Simulation summary

- RbF4 (space group P1): r2SCAN shifted to the HSE06 gap n (λ = 589 nm, E at 40° to c) 1.33, n (λ = 589 nm, E at 50° to c) 1.68, index of refraction at 589 nm along a principal axis tilted 47° from b 2.38
- MnMoS4 (manganese tetrathiomolybdate) (space group P-6m2): r2SCAN+rVV10 shifted to the HSE06 gap n_⊥c (λ = 589 nm) 4.83, refractive index n_c at 589 nm 3.25
- WMo2Cl12 (space group P-31m): r2SCAN+U+rVV10 shifted to the HSE06 gap n_⊥c (λ = 589 nm) 2.68, refractive index n_c at 589 nm 2.38
- Li3Tl2Br5 (space group C2/m): r2SCAN+rVV10 shifted to the HSE06 gap refractive index n_c at 589 nm 2.03, index of refraction along b at a wavelength of 589 nm 2.05, n(589 nm) for E ⊥ bc 2.08
- TbYGeBr2 (space group P3m1): r2SCAN+rVV10 shifted to the HSE06 gap n_⊥c (λ = 589 nm) 2.22, refractive index n_c at 589 nm 3.16
- C7H10ClN3O3S (space group P-1): r2SCAN+rVV10 shifted to the HSE06 gap refractive index at 589 nm for light polarized at 15° to a 1.59, n (λ = 589 nm, E at 14° to c) 1.74, index of refraction at 589 nm along a principal axis tilted 17° from b 1.85
- C5H4N2O5Pb (space group P21/c): r2SCAN+rVV10 shifted to the HSE06 gap n (λ = 589 nm, E at 10° to c) 1.67, refractive index at 589 nm nearly normal to the bc plane 1.97, index of refraction along b at a wavelength of 589 nm 1.97
- RbBiS2 (space group R-3m): r2SCAN shifted to the HSE06 gap+SOC n_⊥c (λ = 589 nm) 3.75, refractive index n_c at 589 nm 3.07
- rhombohedral Al4C3 (space group R-3m): r2SCAN shifted to the HSE06 gap n_⊥c (λ = 589 nm) 2.66, refractive index n_c at 589 nm 2.88 [lab value: refractive index 2.7 (hexagonal, at 589 nm, in the basal plane), refractive index 2.75 (hexagonal, at 589 nm, along c)]
- BiFeO4 (space group I4_1/a): r2SCAN+U shifted to the HSE06 gap n_⊥c (λ = 589 nm) 3.46, refractive index n_c at 589 nm 2.76
- Ba2MoN3 (space group P-1): r2SCAN shifted to the HSE06 gap refractive index at 589 nm for light polarized at 28° to a 2.70, index of refraction at 589 nm along a principal axis tilted 44° from b 2.87, n (λ = 589 nm, E at 46° to c) 3.11
- Co2Br3Cl (space group Pmm2): r2SCAN+U+rVV10 shifted to the HSE06 gap n_a(589 nm) 1.91, index of refraction along b at a wavelength of 589 nm 1.95, refractive index n_c at 589 nm 1.90
- PrRuO3 (space group Pnma): r2SCAN shifted to the HSE06 gap n_a(589 nm) 2.79, index of refraction along b at a wavelength of 589 nm 2.14, refractive index n_c at 589 nm 2.95
- TlPbSbBr6 (space group P-31c): r2SCAN+rVV10 shifted to the HSE06 gap n_⊥c (λ = 589 nm) 2.40, refractive index n_c at 589 nm 2.39
- C11H20PPd (space group P-1): r2SCAN+rVV10 shifted to the HSE06 gap refractive index at 589 nm for light polarized at 50° to a 1.76, index of refraction at 589 nm along a principal axis tilted 37° from b 1.93, refractive index at 589 nm for light polarized at 41° to a 2.08
- BaHg2F6 (space group P-31m): r2SCAN shifted to the HSE06 gap n_⊥c (λ = 589 nm) 1.60, refractive index n_c at 589 nm 1.56